DFT results

At the r²SCAN+rVV10 level, monoclinic Ag2MgP2S6 in C2/c, monoclinic shows a volume of 20.8 Å³ per atom.
At the r²SCAN level, B2O3-I (remark: without LO-TO splitting) shows a highest zone-center phonon of 1477 cm⁻¹.